First-principles data

amorphous InGaZnO4 of low density (4.75 g/cm³), H atom (of a hydroxyl; nearest O at 0.970 and 2.47 Å; its O has Ga at 2.07 Å (which has 5 O), Zn at 2.15 Å (4 O), In at 2.46 Å (5 O)) at interstitial H (charge -1; as a hydroxyl; nearest metals Ga at 2.4 Å, Zn at 2.6 Å, In at 2.8 Å, Zn at 3.3 Å and Zn at 3.4 Å)
functional: r²SCAN
remark: such values missed their lab check, which had only other elements; a learned potential made the glass; metals trap two of the electrons, and in HSE06 such forms are almost never as stable as charge +1; includes a lasting rearrangement of the glass
quadrupole coupling C_Q of ²H: 0.292 MHz
field-gradient asymmetry η: 0.03